Calculated properties

At the r²SCAN with HSE06 band edges level, Cl on O's site in BaMg3(CO3)4 (space group R32) (site 9e at 0.87 0 0.5) shows a transition level above valence band (+1/0) of 3.94 eV, a transition level below conduction band (+1/0) of 2.87 eV, a transition level above valence band (0/-1) of 4.28 eV and a transition level below conduction band (0/-1) of 2.53 eV.

At the r²SCAN+rVV10 level, a dilute Ni solute in Ti3Te4 (space group C2/m) (remark: it replaces Ti) shows a heat of solution at saturation of 0.88 eV, a change of volume of -7.4 Å³ per solute atom and a solute moment of -0.9 μB.